Simulation summary

Within r2SCAN+rVV10, a free-standing (011) film of 5 cation layers cut from polar orthorhombic (Pmn21) HfO2 (indexed on a 3.4 × 5.1 × 3.8 Å cell, at -1.5% biaxial strain, bare, faces named by its polarization as cut) (remark: not checked against measurements; the film left that phase as it relaxed, and what it became depends on the search) is found to have a bond length averaged over cation layer 1 counting inward from the face toward which the polarization points of 2.100 Å, a bond length averaged over cation layer 2 counting inward from the face toward which the polarization points of 2.111 Å, a bond length averaged over cation layer 3 counting inward from the face toward which the polarization points of 2.109 Å, a bond length averaged over cation layer 4 counting inward from the face toward which the polarization points of 2.111 Å and a bond length averaged over cation layer 5 counting inward from the face toward which the polarization points of 2.100 Å.